α-cristobalite SiO2(101) with 4.9 single silanols per nm², N atom (in C10H31N5Ta; bonded to H, 2 C and Ta) of reacted Ta(NMe2)5 (turned into C10H31N5Ta (with H from the slab, on O)), coverage 0.61 per nm²; r2SCAN ΔSCF on r2SCAN+rVV10 geometries (remark: not checked against measurements; other products may be lower); core-level N 1s binding-energy shift (relative to N bonded to 2 C and Ta in gaseous Ta(NMe2)5, the mean over its unlike such atoms) 2.27 eV; initial-state part of the N 1s shift (relative to N bonded to 2 C and Ta in gaseous Ta(NMe2)5, the mean over its unlike such atoms) 2.19 eV; final-state (screening) part of the N 1s shift (relative to N bonded to 2 C and Ta in gaseous Ta(NMe2)5, the mean over its unlike such atoms) 0.08 eV
hydroxylated monoclinic HfO2(-111), with 2.3 terminal OH and 2.3 bridging OH per nm², N atom (in C9H17HfN2O3; bonded to 2 C and Hf, and to Hf of the surface; one of 2 alike) of the adsorbed product of the step O-Hf(C5H5)(NMe2)2* + O3 → O-Hf(C5H5)(NMe2)(NMeCH2-OOOH)* (earlier: HfCp(NMe2)3 binds at O-H and loses NMe2 as HNMe2), coverage 0.76 per nm²; PBEsol ΔSCF on r2SCAN+rVV10 geometries (remark: not checked against measurements; the product may have lower forms); BE(N 1s) − BE(N 1s of N bound to 2 C and one Hf in gas-phase HfCp(NMe2)3) 0.15 eV
beta-Si3N4, complex of carbon incorporated on the nitrogen sublattice and silicon on the nitrogen site (C(N)–Si(N)), charge 0, on the N site with 3 Si at 1.73 Å, atom: N with 3 Si at 1.75 to 1.76 Å, 3.3 Å from the defect; r2SCAN ΔSCF (remark: such values missed their lab check); N 1s core-level shift relative to the same site in the perfect crystal 0.36 eV; N 1s binding energy minus its site-averaged value in the defect-free lattice 0.06 eV; N 1s initial-state CLS vs. the equivalent site in defect-free bulk 0.53 eV; final-state contribution to the N 1s core-level shift relative to the same site in the perfect crystal -0.17 eV